* Si(111), with one H on each top Si atom, etch step (*Si)GeCl3 + HF(g) + H2O(g) → *SiH + GeCl3F(g) + H2O(g) (HF breaking the last Ge-Si back bond, with H2O as the proton's relay), 1.15 nm² cell: r2SCAN+rVV10 d(Si–H) of the new bond in the product 1.49 Å